Calculated properties

r²SCAN gives Hf3Ni12Zn in P4/mmm a Fermi-level DOS projected onto Hf 5d orbitals (per eV per Hf atom) of 0.11, a Fermi-level DOS projected onto Ni 3d orbitals (per eV per Ni atom) of 0.25 and a Fermi-level DOS projected onto Zn 3d orbitals (per eV per Zn atom) of 0.011.
r²SCAN predicts that YScS2 in R3m has a formation energy of -2.16 eV atom⁻¹.
r²SCAN predicts that Mg3Zn2Ga4 in C2/m has a real part of the dielectric constant at a wavelength of 633 nm of -6.3 and an ε″(633 nm) of 47.
r²SCAN predicts that Hf3ZrN in Immm has a number of interstitial electrons per formula unit of 0.02.
r²SCAN gives Ca5Zn in P4/mmm an optical absorption per unit volume of a small spherical particle in water between 400 and 700 nm of 67 μm²/μm³ and an optical absorption per unit volume of a small spherical particle in water between 700 and 1350 nm of 5.6 μm²/μm³.
r²SCAN gives CsNH2SO3 (cesium sulfamate) in Pnma a main component Vzz of the EFG tensor at S of 3.39 ×10²¹ V/m², an asymmetry parameter η of the S EFG tensor of 0.05, an absolute value of eQV_zz/h at the sulfur nucleus of 5.68 MHz and a highest S NQR frequency of 2.84 MHz.
r²SCAN predicts that AgIn3 in R-3m has an average Ag Bader charge of -0.28 e and an average In Bader charge of 0.09 e.
r2SCAN+rVV10 predicts that C12H10Cl2HgN2 in P-1 has an average N Bader charge of -1.31 e, an average H Bader charge of 0.09 e, an average Hg Bader charge of 0.92 e, an average C Bader charge of 0.16 e and an average Cl Bader charge of -0.59 e.